Simulation summary

compound & symmetry & system & functional & formation energy [eV] \\
\hline
monoclinic Bi3AsS3 & P2_1/m & neutral Bi vacancy (next to 1 As and 6 S), 28-atom cell, chemical potentials of the pure elements & DFT-PBEsol & 3.93 \\